First-principles data

At the PBEsol level, FeNiPdPt [Pmmm] (uniaxial strain ε = +1% along [001]) shows a total magnetic moment per atom of 1.19 μ_B/atom.
At the r²SCAN level, CsFeO<sub>8</sub>W<sub>2</sub> [P-3c1] shows a total magnetic moment per atom of 0.42 μ_B/atom.
According to PET-OMat-S (machine-learned potential), CdPbSSe [P6<sub>3</sub>mc] (uniaxial strain ε = -1.5% along [0001]) has a total energy per atom referenced to zero strain of 1.192 meV atom⁻¹ and a uniaxial stress (tension positive) of -0.855 GPa.
At the PET-MAD-S 1.6 (machine-learned potential) level, Ag2ZnSnH8 [P3m1] (remark: without LO-TO splitting) shows a maximum zone-center phonon frequency (no LO-TO splitting) of 1912 cm^-1.
According to PBEsol0, AlGa<sub>2</sub>InO<sub>6</sub> [Cm] has a calculated smallest valence-to-conduction band gap at the same k-point of 4.499 eV.
At the PBEsol level, HfNNbO<sub>3</sub> [P2<sub>1</sub>] shows a crystallographic density D<sub>x</sub> of 8.396 g/cm^3, an avg. NN distance r<sub>NN</sub> of 2.011 Å, a unit cell dimension a of 5.021 Å, a b lattice parameter of 5.069 Å, a c-axis lattice parameter of 5.252 Å and a conventional unit cell angle β of 99.39 degrees.
According to PBEsol, NbWMo5 [Fmm2] (+0.8% uniaxial strain along [001]) has a first-shell W bond distance (max.) of 2.727 Å and an average lateral strain of -0.252 %.
At the r²SCAN level, Tl3GeF7 [P4/mbm] (+0.8% biaxial strain in the (001) plane) shows a unit cell dimension a of 8.012 Å, a c-axis lattice parameter of 5.892 Å, a crystallographic density D<sub>x</sub> of 7.189 g/cm^3, an avg. NN distance r<sub>NN</sub> of 2.179 Å, a d<sub>min</sub>(Ge–first shell) of 1.810 Å and a first-shell Ge bond distance (max.) of 1.811 Å.
According to MACE-MPA-0 (machine-learned potential), TiNiAl2 [I4/mmm] has a lowest ω<sub>opt</sub>(Γ) (< 0 if imaginary) of 151.1 cm^-1.
According to MACE-MPA-0 (machine-learned potential), GeHfO<sub>8</sub>Sn<sub>2</sub> [Cmm2] (uniaxial strain ε = +1.5% along [100]) has a volume of 11.9 Å³ per atom.
At the LDA level, AsNa<sub>3</sub>Se<sub>3</sub> [P2<sub>1</sub>3] (+2.4% isotropic strain within the (001) plane) (remark: doubtful) shows an electron effective mass m* of 1.69 mₑ.
At the optB88-vdW level, Ge<sub>3</sub>Sb<sub>4</sub> [Fd-3m] shows a formation energy per atom of 0.32 eV atom⁻¹.
According to PBEsol, ordered InGa0.5Al0.5S3 [P-6m2] (at 2 gigapascals) has an electron effective mass m* of 0.11 mₑ.
According to MACE-MPA-0 (machine-learned potential), GeSi<sub>3</sub>Sn<sub>2</sub> [Imm2] has a Voigt–Reuss–Hill shear modulus of 29.16 GPa, an E<sub>Hill</sub> of 76.68 GPa, a ν<sub>VRH</sub> of 0.315, a H<sub>V</sub> (empirical estimate) of 4.404 GPa, a polycrystalline P-wave velocity of 5.015 km s⁻¹ and a S-wave velocity of the polycrystalline material of 2.608 km s⁻¹.
According to PBE, a nanosheet of SSe<sub>3</sub>Ta<sub>2</sub>Te<sub>4</sub>V<sub>2</sub> (with the lattice vectors of Ta<sub>2</sub>Nb<sub>2</sub>Se<sub>3</sub>STe<sub>4</sub>) has a D(E) averaged from about 0.2 eV below to about 0.2 eV above E<sub>F</sub> of 0.381 states/eV per atom, a spin polarisation near the Fermi level of -13.67 % and a maximum spin magnetic moment on a single atom of 1.273 Bohr magnetons.
According to r2SCAN+D3(BJ), TaWSe4 [P-3m1] (+1% biaxial strain in the (0001) plane) has a perpendicular strain ε<sub>⊥</sub> along the (0001) normal of -0.375 %.
According to PBEsol, a nanosheet of Sb<sub>2</sub>S<sub>3</sub> (antimony trisulfide) (ε<sub>biax</sub> = -1% in plane) has a lowest ω<sub>opt</sub>(Γ) (< 0 if imaginary) of 56.96 cm^-1.
At the MACE-MPA-0 (machine-learned potential) level, HfN<sub>2</sub>Nb [P4/mmm] shows a volume of 11.4 Å³ per atom.
According to LDA (VWN), CoCu<sub>3</sub>Ni<sub>2</sub> [Pmmm] (uniaxial strain ε = -2% along [010]) has a calculated band gap of 0.00 eV.
At the PBE+U level, Cr<sub>2</sub>O<sub>9</sub>S<sub>3</sub> [P6<sub>3</sub>/m] shows a volume of 14.0 Å³ per atom.
According to GFN1-xTB (tight binding), hcp copper (P-3m1 before relaxation) has a structural energy difference ΔE relative to the hcp phase of 0.010 meV atom⁻¹.
At the revTPSS level, TiSiC2 [P63mc] shows a calculated smallest valence-to-conduction band gap at the same k-point of 1.003 eV.
According to LDA, D022 zirconium trialuminide [I4/mmm] has a volume of 16.9 Å³ per atom.
At the PBE level, Al<sub>2</sub>AsSb [R3m] shows a lowest ω<sub>opt</sub>(Γ) (< 0 if imaginary) of 60.23 cm^-1.
According to r²SCAN, Hf<sub>2</sub>KLaS<sub>6</sub> [P4/mmm] has a lowest ω<sub>opt</sub>(Γ) (< 0 if imaginary) of -94.48 cm^-1.
At the MACE-MPA-0+D3(BJ) (machine-learned potential) level, Cu<sub>7</sub>InO<sub>4</sub> [C2/m] (under uniaxial strain of +1% in the [001] direction, other dimensions fixed) shows a total energy per atom referenced to zero strain of 0.349 meV atom⁻¹ and a uniaxial stress (tension positive) of 0.796 GPa.
At the HSE06@PBE level, Si2GeO6 [C222] (-1.6% biaxial strain in the (001) plane) shows a calculated smallest valence-to-conduction band gap at the same k-point of 6.435 eV.
According to PBEsol, LuO<sub>8</sub>Ta<sub>2</sub>Y [P2] (at a pressure of 4.5 GPa) has a calculated smallest valence-to-conduction band gap at the same k-point of 4.334 eV.
According to PBEsol, CdMg<sub>4</sub>O<sub>5</sub> [I-4m2] (+1.6% isotropic strain within the (001) plane) has a total energy per atom referenced to zero strain of 1.421 meV atom⁻¹ and an average in-plane stress (tensile positive) of 1.031 GPa.
At the r²SCAN level, TiCoNiSi6 [P3m1] (-2% uniaxial strain along [1-100]) (remark: doubtful: the average over energy may be far from the value at the Fermi level itself, and can even change the other way) shows a D(E) averaged from about 0.2 eV below to about 0.2 eV above E<sub>F</sub> of 0.219 states/eV per atom.
According to r2SCAN+rVV10, hexagonal boron nitride ((0001) plane strained biaxially by -4.5%, remaining dimensions unchanged) (remark: doubtful) has a hole conductivity effective mass (directional harmonic mean) of 0.983 mₑ.
At the r²SCAN level, Cr<sub>2</sub>MoSn<sub>6</sub> [C222] (remark: not the ground state; doubtful) shows a total magnetic moment per atom of 0.70 μ_B/atom.